DFT results

| Compound | Case | Functional | Remark | Shortest Fe–C bond length (central atom to ligand) [Å] | max. central atom-ligand distance d(Fe-C) [Å] | C–Fe–C angle [deg] | C-Fe-C4H6 angle [degrees] |
|---|---|---|---|---|---|---|---|
| gaseous Fe(C4H6)(CO)2⁺ | doublet, cation of: (butadiene)dicarbonyliron | ωB97X-D3(BJ) | a ground state's spin is unsure | 1.852 | 2.252 | 92 | 134 |